Calculated properties

- Bi₂MgCaCs₂ in Pccm: r2SCAN+rVV10 magnetic moment per atom 0.00 μ_B/atom
- Sn₂La₄BrCl₃ in P3m1: r2SCAN+rVV10 magnetic moment per atom 0.00 μ_B/atom
- B-vanadium pentoxide: r2SCAN magnetic moment per atom 0.00 μ_B/atom
- Bi₂AgBa₂Li in P6̄m2: HSE06 magnetic moment per atom 0.00 μ_B/atom
- LuSCl in P2₁/c: r2SCAN+rVV10 magnetic moment per atom 0.00 μ_B/atom
- famatinite Cu₃SbS₄: HSE06 magnetic moment per atom 0.00 μ_B/atom
- antimony trioxide (Sb₂O₃) in P3₂21: PBE magnetic moment per atom 0.00 μ_B/atom
- NaCdIr2O6 in C2/m: r2SCAN magnetic moment per atom 0.30 μ_B/atom